DFT results

Ga-Zn-O in the amorphous phase (Ga:Zn at. ratio 2:1), O atom (bonded to 3 Ga; 3.73 Å from the defect) at interstitial H (charge -1; as a hydroxyl; nearest metals Ga at 2.5 Å, Ga at 2.5 Å, Ga at 2.6 Å, Ga at 3.0 Å and Ga at 3.1 Å) | HSE06 on r²SCAN geometries (remark: such values missed their lab check; a learned potential made the glass; metals trap two of the electrons; includes a lasting rearrangement of the glass) | quadrupole coupling C_Q of ¹⁷O 5.59 MHz
In-Zn-O in the amorphous phase (In:Zn at. ratio 1:2), O atom (neighbours Zn at 1.91 Å (which has 4 O), Zn at 1.98 Å (5 O), In at 2.06 Å (3 O); 1.89 Å from the defect) at an O vacancy with one H 4.2 Å away (charge -1; as H on metal; the missing O was bonded to 2 In and 2 Zn; the metals nearest to the vacant site are In at 1.6 Å, Zn at 2.0 Å, Zn at 2.5 Å, In at 3.1 Å and Zn at 3.3 Å) | LAK on r²SCAN geometries (remark: such values missed their lab check; a learned potential made the glass; it may ionize in a larger cell; metals trap two of the electrons, and in HSE06 such forms are almost never as stable as charge +1) | quadrupole coupling C_Q of ¹⁷O 4.46 MHz | field-gradient asymmetry η 0.46
amorphous oxide with a metal composition of In:Ga:Zn = 1:3:2, O atom (bonded to 1 In and 2 Ga; 3.69 Å from the defect) at interstitial H (charge +1; as a hydroxyl; nearest metals Ga at 2.4 Å, Zn at 2.6 Å, In at 3.0 Å, Ga at 3.1 Å and Zn at 3.3 Å) | LAK on r²SCAN geometries (remark: such values missed their lab check; a learned potential made the glass; the sign means little, as η is near 1) | quadrupole coupling C_Q of ¹⁷O 4.34 MHz
Ga-Zn-O in the amorphous phase (Ga:Zn at. ratio 1:5), O atom (bonded to 1 Ga and 3 Zn; 2.44 Å from the defect) at an O vacancy (charge +2; the missing O was bonded to 5 Zn; nearest metals Zn at 2.3 Å, Zn at 2.3 Å, Zn at 2.4 Å, Zn at 2.6 Å and Zn at 2.7 Å) | HSE06 on r²SCAN geometries (remark: such values missed their lab check; a learned potential made the glass; includes a lasting rearrangement of the glass) | quadrupole coupling C_Q of ¹⁷O -3.63 MHz
amorphous oxide with a metal composition of In:Ga:Zn = 3:2:1, O atom (bonded to 2 In and 1 Ga; 3.35 Å from the defect) at an O vacancy (charge +2; the missing O was bonded to 2 In and 1 Ga; nearest metals Ga at 2.3 Å, In at 2.5 Å, In at 2.6 Å, Zn at 2.9 Å and In at 3.1 Å) | r2SCAN (remark: such values missed their lab check; a learned potential made the glass) | quadrupole coupling C_Q of ¹⁷O 5.69 MHz | field-gradient asymmetry η 0.69
amorphous oxide with a metal composition of In:Ga:Zn = 1:4:1, O atom (bonded to 3 Ga at 1.88 to 1.90 Å), defect-free quenched configuration #6 | LAK on r²SCAN geometries (remark: such values missed their lab check; a learned potential made the glass) | quadrupole coupling C_Q of ¹⁷O 5.76 MHz
In-Ga-O in the amorphous phase (In:Ga at. ratio 1:1), O atom (bonded to 2 In and 1 Ga; to 2 In and 2 Ga without the defect; 2.73 Å from the defect) at an O vacancy with one H 3.4 Å away (charge -1; as H on metal; the missing O was bonded to 3 In and 1 Ga; the metals nearest to the vacant site are In at 1.5 Å, In at 2.0 Å, Ga at 2.2 Å, In at 3.3 Å and Ga at 3.6 Å) | LAK on r²SCAN geometries (remark: such values missed their lab check; a learned potential made the glass; metals trap two of the electrons, and in HSE06 such forms are almost never as stable as charge +1) | quadrupole coupling C_Q of ¹⁷O 4.28 MHz
Ga-Zn-O in the amorphous phase (Ga:Zn at. ratio 5:1), O atom (neighbours Ga at 1.83 Å (which has 4 O), Ga at 1.89 Å (5 O), Ga at 1.93 Å (3 O); 3.0 Å from the defect) at an O vacancy (charge 0; the missing O was bonded to 3 Ga; nearest metals Ga at 1.5 Å, Ga at 1.6 Å, Ga at 2.3 Å, Ga at 3.4 Å and Ga at 3.4 Å) | r2SCAN (remark: such values missed their lab check; a learned potential made the glass) | quadrupole coupling C_Q of ¹⁷O 4.73 MHz | field-gradient asymmetry η 0.23
In-Zn-O in the amorphous phase (In:Zn at. ratio 2:1), O atom (bonded to 4 In; 3.61 Å from the defect) at an O vacancy holding one H (charge +1; as H on metal; the missing O was bonded to 3 In and 1 Zn; nearest metals In at 2.3 Å, In at 2.4 Å, In at 2.4 Å, Zn at 2.7 Å and In at 2.9 Å) | HSE06 on r²SCAN geometries (remark: such values missed their lab check; a learned potential made the glass; the structure isn't a minimum in HSE06; includes a lasting rearrangement of the glass) | quadrupole coupling C_Q of ¹⁷O 1.97 MHz
amorphous oxide with a metal composition of In:Ga:Zn = 10:1:1, O atom (bonded to 4 In; 3.48 Å from the defect) at interstitial H (charge -1; as a hydroxyl; nearest metals In at 2.6 Å, In at 2.6 Å, In at 2.7 Å, In at 2.8 Å and In at 3.1 Å) | HSE06 on r²SCAN geometries (remark: such values missed their lab check; a learned potential made the glass; it may ionize in a larger cell; metals trap two of the electrons, and in HSE06 such forms are almost never as stable as charge +1) | quadrupole coupling C_Q of ¹⁷O 1.77 MHz
amorphous oxide with a metal composition of In:Ga:Zn = 1:2:1, O atom (bonded to 1 In and 2 Ga; 3.47 Å from the defect) at an O vacancy holding two H (charge 0; as two H on metals; the missing O was bonded to 1 In, 1 Ga and 1 Zn; nearest metals Zn at 1.8 Å, Ga at 2.1 Å, In at 2.6 Å, Ga at 3.1 Å and Ga at 3.2 Å) | HSE06 on r²SCAN geometries (remark: such values missed their lab check; a learned potential made the glass) | quadrupole coupling C_Q of ¹⁷O 5.19 MHz
Ga-Zn-O in the amorphous phase (Ga:Zn at. ratio 1:1), O atom (bonded to 3 Ga; 2.77 Å from the defect) at an O vacancy holding two H (charge +2; as one H on metal and a hydroxyl; the missing O was bonded to 2 Ga and 1 Zn; nearest metals Ga at 1.9 Å, Ga at 1.9 Å, Ga at 3.5 Å, Zn at 3.8 Å and Ga at 3.8 Å) | LAK on r²SCAN geometries (remark: such values missed their lab check; a learned potential made the glass; includes a lasting rearrangement of the glass) | quadrupole coupling C_Q of ¹⁷O 3.95 MHz
amorphous In-Ga oxide (In:Ga = 1:2), O atom (bonded to 3 Ga; 3.38 Å from the defect) at an O vacancy (charge +2; the missing O was bonded to 3 Ga; nearest metals Ga at 1.8 Å, Ga at 2.1 Å, Ga at 2.8 Å, In at 3.1 Å and Ga at 3.5 Å) | LAK on r²SCAN geometries (remark: such values missed their lab check; a learned potential made the glass) | quadrupole coupling C_Q of ¹⁷O 5.81 MHz
amorphous In-Ga-Zn oxide (In:Ga:Zn = 1:3:6), O atom (bonded to 2 Ga and 1 Zn; 3.13 Å from the defect) at an O vacancy holding one H (charge -1; as H on metal; the missing O was bonded to 1 Ga and 3 Zn; nearest metals Zn at 1.7 Å, Ga at 1.8 Å, Zn at 2.1 Å, Zn at 2.1 Å and Ga at 3.4 Å) | HSE06 on r²SCAN geometries (remark: such values missed their lab check; a learned potential made the glass; it may ionize in a larger cell; metals trap two of the electrons, and in HSE06 such forms are almost never as stable as charge +1) | quadrupole coupling C_Q of ¹⁷O 5.21 MHz
amorphous In-Ga oxide (In:Ga = 3:1), O atom (bonded to 4 In; 1.98 Å from the defect) at interstitial H (charge +1; as a hydroxyl; nearest metals In at 2.7 Å, In at 2.7 Å, In at 2.8 Å, In at 2.9 Å and In at 3.0 Å) | r2SCAN (remark: such values missed their lab check; a learned potential made the glass; includes a lasting rearrangement of the glass) | quadrupole coupling C_Q of ¹⁷O -2.57 MHz | field-gradient asymmetry η 0.54
amorphous oxide with a metal composition of In:Ga:Zn = 2:1:2, O atom (bonded to 2 In and 1 Zn; 3.89 Å from the defect) at two interstitial H from a split H2 (charge 0; as one H on metal and a hydroxyl; the metals nearest to either H are In at 1.9 Å, Zn at 2.4 Å, Zn at 2.4 Å, Zn at 2.5 Å and Zn at 2.5 Å) | r2SCAN (remark: such values missed their lab check; a learned potential made the glass) | quadrupole coupling C_Q of ¹⁷O -4.43 MHz | field-gradient asymmetry η 0.84
Ga-Zn-O in the amorphous phase (Ga:Zn at. ratio 1:2), O atom (of a hydroxyl; neighbours Ga at 1.96 Å (which has 6 O), Zn at 2.07 Å (4 O); H at 0.970 Å; 0.97 Å from the defect) at interstitial H (charge -1; as a hydroxyl; nearest metals Ga at 2.4 Å, Ga at 2.6 Å, Zn at 2.6 Å, Zn at 2.8 Å and Zn at 3.0 Å) | r2SCAN (remark: such values missed their lab check; a learned potential made the glass; metals trap two of the electrons, and in HSE06 such forms are almost never as stable as charge +1) | quadrupole coupling C_Q of ¹⁷O -6.18 MHz | field-gradient asymmetry η 0.33
InGaZnO4 quenched into the amorphous state at 3 K ps⁻¹, O atom (bonded to 2 In and 1 Zn; 3.59 Å from the defect) at an O vacancy with one H 2.2 Å away (charge -1; as H on metal; the missing O was bonded to 1 In, 1 Ga and 2 Zn; the metals nearest to the vacant site are Ga at 1.7 Å, Zn at 1.8 Å, Zn at 2.3 Å, In at 2.4 Å and Zn at 2.9 Å) | LAK on r²SCAN geometries (remark: such values missed their lab check; a learned potential made the glass; metals trap two of the electrons, and in HSE06 such forms are almost never as stable as charge +1) | quadrupole coupling C_Q of ¹⁷O 3.55 MHz
amorphous In2O3 (a-In2O3), O atom (bonded to 3 In; 2.83 Å from the defect) at an O vacancy holding one H (charge +1; as H on metal; the missing O was bonded to 4 In; nearest metals In at 2.1 Å, In at 2.1 Å, In at 2.4 Å, In at 2.5 Å and In at 3.5 Å) | r2SCAN (remark: such values missed their lab check; a learned potential made the glass) | quadrupole coupling C_Q of ¹⁷O 4.85 MHz | field-gradient asymmetry η 0.60
In-Ga-O in the amorphous phase (In:Ga at. ratio 2:1), O atom (bonded to 3 In and 1 Ga at 1.94 to 2.31 Å), defect-free quenched configuration #8 | LAK on r²SCAN geometries (remark: such values missed their lab check; a learned potential made the glass) | quadrupole coupling C_Q of ¹⁷O 2.59 MHz
amorphous oxide with a metal composition of In:Ga:Zn = 2:1:1, O atom (bonded to 3 In and 1 Ga; to 2 In, 1 Ga and 1 Zn without the defect; 3.39 Å from the defect) at an O vacancy holding one H (charge -1; as H on metal; the missing O was bonded to 1 In, 1 Ga and 1 Zn; nearest metals Zn at 1.5 Å, Ga at 1.8 Å, In at 2.0 Å, Ga at 2.7 Å and Zn at 3.5 Å) | LAK on r²SCAN geometries (remark: such values missed their lab check; a learned potential made the glass; the structure isn't a minimum in HSE06; it may ionize in a larger cell; metals trap two of the electrons, and in HSE06 such forms are almost never as stable as charge +1) | quadrupole coupling C_Q of ¹⁷O 4.45 MHz
amorphous oxide with a metal composition of In:Ga:Zn = 4:1:1, O atom (bonded to 2 In and 1 Ga; 3.82 Å from the defect) at an O vacancy (charge +2; the missing O was bonded to 2 In and 1 Ga; nearest metals In at 2.0 Å, Ga at 2.1 Å, In at 2.7 Å, Zn at 3.1 Å and Ga at 3.1 Å) | LAK on r²SCAN geometries (remark: such values missed their lab check; a learned potential made the glass) | quadrupole coupling C_Q of ¹⁷O 4.01 MHz
In-Ga-O in the amorphous phase (In:Ga at. ratio 1:5), O atom (bonded to 3 Ga; 2.35 Å from the defect) at interstitial H (charge -1; as a hydroxyl; nearest metals Ga at 2.6 Å, Ga at 2.7 Å, Ga at 2.8 Å, Ga at 2.9 Å and Ga at 3.0 Å) | r2SCAN (remark: such values missed their lab check; a learned potential made the glass; metals trap two of the electrons, and in HSE06 such forms are almost never as stable as charge +1; includes a lasting rearrangement of the glass) | quadrupole coupling C_Q of ¹⁷O 3.86 MHz | field-gradient asymmetry η 0.36
amorphous oxide with a metal composition of In:Ga:Zn = 2:3:1, O atom (bonded to 1 In, 1 Ga and 1 Zn; 2.92 Å from the defect) at an O vacancy holding one H (charge -1; as H on metal; the missing O was bonded to 2 In, 1 Ga and 1 Zn; nearest metals In at 2.1 Å, Zn at 2.1 Å, Ga at 2.3 Å, In at 2.9 Å and Ga at 3.4 Å) | HSE06 on r²SCAN geometries (remark: such values missed their lab check; a learned potential made the glass; it may ionize in a larger cell; metals trap two of the electrons, and in HSE06 such forms are almost never as stable as charge +1) | quadrupole coupling C_Q of ¹⁷O 4.97 MHz